Ba4Fe2O9Zn2 (space group C2); the learned potential PET-OMATPES, at its own relaxed structure and not DFT's; MLIP-relaxed volume: 15.62 Å3/atom; E_f (MLIP energies, MLIP-relaxed geometries): -2.264 eV atom⁻¹; formation energy with respect to competing phases, with relaxations and energies from the same ML interatomic potential: 36 meV/atom
Mn2Fe3F15 (space group C2); a test of r2SCAN+U's magnetic order (no splitting calculated); mean altermagnetic spin-splitting energy calculated with the HSE06 hybrid functional: 0.000 eV
B4NbV (space group Immm), NSP calculation; r²SCAN; V/N: 8.6 Å3/atom
BiLuPdRh (space group F-43m); r²SCAN; V/N: 19.1 Å3/atom
LaO6TaTi (space group C2); an optimally tuned hybrid with spin-orbit coupling; calculated band gap: 5.66 eV
Lu2O6Te (space group P2_12_12); r²SCAN; high-frequency dielectric constant ε∞ (r2SCAN): 3.67
AlCs3S3 (space group C2/m); r²SCAN; calculated minimum direct band gap: 3.29 eV
Fr3CoO3(O2) (space group Ima2); r2SCAN+U; formation energy per atom: -1.18 eV atom⁻¹
Co7Si6Ta4 (space group Im-3m); GGA-PBE; maximum local moment m_max: 0.59 μB; μ_0M_s: 0.24 T; modulus of the electron spin polarization P(EF): 70 %; energetic preference for ferromagnetism over the lowest-lying alternative ordering: 28 meV per magnetic atom
F5Pb2Tl (space group I4/mcm); r²SCAN; net magnetization: 0.00 μB per atom
Fe6Ga6Ti (space group Immm); r²SCAN; maximum local moment m_max: 2.50 μB; μ_0M_s: 0.90 T; modulus of the electron spin polarization P(EF): 38 %; energetic preference for ferromagnetism over the lowest-lying alternative ordering: 30 meV per magnetic atom
B14Co4Lu3 (space group Cmmm); r²SCAN; calculated density: 8.26 g/cm3; ΔE vs. competing phases: 52 meV/atom; atomization energy per atom: 6.16 eV atom⁻¹; density of states at the Fermi energy: 0.27 per eV per atom